* AlBN2 (P-4m2, No. 115), neutral V_N defect, 64-atom supercell at -1.2% equibiaxial strain parallel to (001), pure elements as reservoirs: LDA E_form 4.72 eV
* PbSnSi2Ge4 (I-4, No. 82), neutral Si_i defect, pure-element reservoirs, 32-atom supercell: PBEsol E_form 2.55 eV
* rocksalt MgS, neutral V_S defect, 32-atom simulation cell, Mg-rich chemical potentials: LDA (remark: doubtful: it includes the strain energy of another functional's geometry) E_form 1.36 eV
* A15 Mo3Ga (Pm-3n), neutral Mo-on-Ga antisite, 32-atom cell, Ga-rich: PBE E_form 1.64 eV